First-principles data

aqueous [In(C6H4O2)3]³⁻, distorted octahedral, singlet, ligand bound by 6 phenolic O; ligand, in any protonation state: catecholate by B3LYP-D4/C-PCM with no outer waters => zero-point energy 675.8 kJ mol⁻¹, co-ordination number of the indium centre 6